Simulation summary

MnScInF6 [P312] / r²SCAN+U and HSE06 / elastic constant C11: 71.4 GPa / elastic constant C12: 46.6 GPa / elastic constant C13: 23.0 GPa / elastic constant C33: 26.5 GPa / elastic constant C44: 9.3 GPa / elastic constant C15: -3.5 GPa